Calculated properties

transition-state theory on optB88-vdW//r2SCAN+rVV10 gives the reaction Co(CO)3(NO) → O* + C3CoNO3* on clean Co(0001) surface (0.84 nm² cell, gas at 10 Pa) (remark: r2SCAN+rVV10 missed its lab check on sticking probabilities; with estimated vibrations) a log10 of the net rate per site in s⁻¹ at 150 °C, ignoring competing reactions of 4.3, a log10 of the net rate per site in s⁻¹ at 250 °C, ignoring competing reactions of 4.2, a log10 of the net rate per site in s⁻¹ at 350 °C, ignoring competing reactions of 4.2 and a log10 of the net rate per site in s⁻¹ at 450 °C, ignoring competing reactions of 4.2.

transition-state theory on optB88-vdW//r2SCAN+rVV10 predicts that the reaction [C4H8O3P]H* + RuO4 → [C4H8O3P]ORuO2(OH)* at a full inhibitor layer of butylphosphonic acid (bound by BuPO3H2 → PC4H10O3* + ½ H2; 5.7 per nm²) on clean Ru(0001) surface (1.57 nm² cell, gas at 10 Pa) (remark: not checked against measurements; each molecule is taken to wait as the bound ion; the adsorbed precursor is ionized, so this holds only at about one per cell; the reference layer relaxed to a lower form; with estimated vibrations) has a log10 of the net rate per site in s⁻¹ at 350 °C, ignoring competing reactions of -2.6.

transition-state theory on r2SCAN+rVV10 predicts that the reaction Hf(NMe2)4 → HfC8H24N4(H)* (in which the surface's O-H bond parts, with what it took from the surface in brackets; Hf(NMe2)4 = tetrakis(dimethylamido)hafnium) at a full inhibitor layer of 1-octanethiol (bound by OctSH + OH* → C8H17S* + H2O; 4.2 per nm²) on amorphous HfO<sub>2</sub> with 6.7×10¹⁴ OH/cm² (1.19 nm² cell, gas at 10 Pa) (remark: not checked against measurements; from a constrained structure, not a true saddle; one patch of a glass that a learned potential made; the final products' energy is unknown; with estimated vibrations) has a log10 of the net rate per site in s⁻¹ at 150 °C, ignoring competing reactions of -43.1, a log10 of the net rate per site in s⁻¹ at 250 °C, ignoring competing reactions of -35.9 and a log10 of the net rate per site in s⁻¹ at 350 °C, ignoring competing reactions of -31.0.

transition-state theory on r2SCAN+rVV10 predicts that the reaction Mo(cht)(CO)3 → C10H7MoO3* + H* (by C-H scission; Mo(cht)(CO)3 = tricarbonyl(cycloheptatriene)molybdenum) at a full inhibitor layer of 3-hexyne (bound by hexyne → C6H9* + ½ H2; 3.4 per nm²) on clean W(110) surface (1.48 nm² cell, gas at 10 Pa) (remark: not checked against measurements; assumes that the H is carried off; from a constrained structure, not a true saddle; the top may be a constrained point on the way into the layer; with estimated vibrations) has a log10 of the net rate per site in s⁻¹ at 150 °C, ignoring competing reactions of -30.9, a log10 of the net rate per site in s⁻¹ at 250 °C, ignoring competing reactions of -25.9 and a log10 of the net rate per site in s⁻¹ at 350 °C, ignoring competing reactions of -22.4.

transition-state theory on r2SCAN+rVV10 gives the reaction HfCp2Me2 → HfC11H13* + CH3* (HfCp2Me2 = bis(cyclopentadienyl)dimethylhafnium) at a full inhibitor layer of 3-hexyne (bound by hexyne → C6H9* + ½ H2; 2.7 per nm²) on clean Cu(111) surface (1.48 nm² cell, gas at 10 Pa) (remark: not checked against measurements; a higher saddle may lie on the way; a surface atom is drawn up, over an unknown barrier; an unconfirmed saddle; the product can fall back, so it assumes a further step that takes 1 s; with estimated vibrations) a log10 of the net rate per site in s⁻¹ at 150 °C, ignoring competing reactions of -47.2, a log10 of the net rate per site in s⁻¹ at 250 °C, ignoring competing reactions of -40.9 and a log10 of the net rate per site in s⁻¹ at 350 °C, ignoring competing reactions of -36.6.

transition-state theory on ωB97M-V//r2SCAN+rVV10 predicts that the reaction Ru(tmm)(CO)3 → Ru(tmm)(CO)2* + CO (Ru(tmm)(CO)3 = tricarbonyl(trimethylenemethane)ruthenium) on GaN(0001) with a mixed 3:1 OH:H<sub>2</sub>O termination, one group on every top Ga atom (1.05 nm² cell, gas at 10 Pa) (remark: r2SCAN+rVV10 missed its lab check on sticking probabilities; the polar slab has an unscreened field; the slab has a lower form) has a log10 of the net rate per site in s⁻¹ at 150 °C, ignoring competing reactions of -13.3, a log10 of the net rate per site in s⁻¹ at 250 °C, ignoring competing reactions of -10.7, a log10 of the net rate per site in s⁻¹ at 350 °C, ignoring competing reactions of -9.0 and a log10 of the net rate per site in s⁻¹ at 450 °C, ignoring competing reactions of -7.7.

transition-state theory on rev-vdW-DF2//r2SCAN+rVV10 predicts that the reaction [C5H14NSi]* + Ru(tmm)(CO)3 → [C5H14NSi]Ru(tmm)(CO)2* + CO (Ru(tmm)(CO)3 = tricarbonyl(trimethylenemethane)ruthenium) at a full inhibitor layer of (dimethylamino)trimethylsilane (bound by SiMe3(NMe2) → SiC5H14N* + H*; 2.7 per nm²), less one molecule per cell, on clean CoSi<sub>2</sub>(111) surface with Si-Co-Si trilayer termination (1.10 nm² cell, gas at 10 Pa) (remark: not checked against measurements; from a constrained structure, not a true saddle; the final products' energy is unknown; with estimated vibrations) has a log10 of the net rate per site in s⁻¹ at 150 °C, ignoring competing reactions of -30.3, a log10 of the net rate per site in s⁻¹ at 250 °C, ignoring competing reactions of -25.1 and a log10 of the net rate per site in s⁻¹ at 350 °C, ignoring competing reactions of -21.5.

transition-state theory on rev-vdW-DF2//r2SCAN+rVV10 gives the reaction O-H* + SiHCl3 → O-SiHCl2* + HCl on amorphous SiO<sub>2</sub> with 4.1×10¹⁴ OH/cm² (1.45 nm² cell, gas at 10 Pa) (remark: this method missed its lab check on sticking probabilities; a lower path may exist; one patch of a glass that a learned potential made; the adsorbed and transition states count from slightly different forms of the surface; the reference surface relaxed to a lower form; the slab has a lower form) a log10 of the net rate per site in s⁻¹ at 150 °C, ignoring competing reactions of -5.3.

transition-state theory on optB88-vdW//r2SCAN+rVV10 gives the reaction MoO2Cl2 → MoOCl2* + O* on (110)-oriented Mo with a (2×1) superstructure of O in threefold hollows (one O per two surface Mo atoms) (1.12 nm² cell, gas at 10 Pa) (remark: r2SCAN+rVV10 missed its lab check on sticking probabilities; a bond of the adsorbed molecule is much longer than in the gas; a higher saddle may lie on the way; the product can fall back, so it assumes a further step that takes 1 s; with estimated vibrations) a log10 of the net rate per site in s⁻¹ at 150 °C, ignoring competing reactions of 1.3, a log10 of the net rate per site in s⁻¹ at 250 °C, ignoring competing reactions of 1.1, a log10 of the net rate per site in s⁻¹ at 350 °C, ignoring competing reactions of 1.0 and a log10 of the net rate per site in s⁻¹ at 450 °C, ignoring competing reactions of 0.8.

transition-state theory on rev-vdW-DF2//r2SCAN+rVV10 gives the reaction [C4H9S]* + Mo(CO)6 → [C4H9S]Mo(CO)5* + CO at a full inhibitor layer of butanethiol (bound by BuSH → C4H9S* + ½ H2; 5.6 per nm²) on clean TiN(100) surface (1.78 nm² cell, gas at 10 Pa) (remark: not checked against measurements; from a constrained structure, not a true saddle; its electronic state is in doubt; the final products' energy is unknown; the reference layer relaxed to a lower form; with estimated vibrations) a log10 of the net rate per site in s⁻¹ at 150 °C, ignoring competing reactions of -63.8, a log10 of the net rate per site in s⁻¹ at 250 °C, ignoring competing reactions of -52.0 and a log10 of the net rate per site in s⁻¹ at 350 °C, ignoring competing reactions of -43.9.

transition-state theory on HSE06-D3(BJ)//r2SCAN+rVV10 predicts that the reaction MoO2Br* + H2 → MoHOBr(OH)* on hydroxylated monoclinic ZrO2(-111), with 4.5 bridging OH per nm², carrying the product of O-H* + MoO2Br2 → O-MoO2Br* + HBr (1.33 nm² cell, gas at 10 Pa) (remark: not checked against measurements; the product can fall back, so it assumes a further step that takes 1 s; with estimated vibrations) has a log10 of the net rate per site in s⁻¹ at 150 °C, ignoring competing reactions of -15.7, a log10 of the net rate per site in s⁻¹ at 250 °C, ignoring competing reactions of -14.1, a log10 of the net rate per site in s⁻¹ at 350 °C, ignoring competing reactions of -13.7 and a log10 of the net rate per site in s⁻¹ at 450 °C, ignoring competing reactions of -13.4.

transition-state theory on HSE06-D3(BJ)//r2SCAN+rVV10 predicts that the reaction O-H* + HfCp2Me2 → O-Hf(C5H5)Me2* + CpH (HfCp2Me2 = bis(cyclopentadienyl)dimethylhafnium) on wurtzite CoO(0001) with 5.7 bridging OH per nm² (a model of cobalt's native oxide) (1.40 nm² cell, gas at 10 Pa) (remark: r2SCAN+rVV10 missed its lab check on sticking probabilities; a lower path may exist; with estimated vibrations) has a log10 of the net rate per site in s⁻¹ at 150 °C, ignoring competing reactions of -2.4, a log10 of the net rate per site in s⁻¹ at 250 °C, ignoring competing reactions of -2.2, a log10 of the net rate per site in s⁻¹ at 350 °C, ignoring competing reactions of -2.0 and a log10 of the net rate per site in s⁻¹ at 450 °C, ignoring competing reactions of -1.9.